According to r²SCAN, Sr6Ca5Mg in No. 71 has an average Bader volume per Sr atom of 33.2 Å3, an average Bader volume per Ca atom of 60.1 Å3 and an average Bader volume per Mg atom of 69.9 Å3. According to r²SCAN+rVV10, KGdTeSe in No. 160 has an average Bader volume per K atom of 21.8 Å3, an average Bader volume per Gd atom of 18.4 Å3, an average Bader volume per Te atom of 47.9 Å3 and an average Bader volume per Se atom of 40.6 Å3.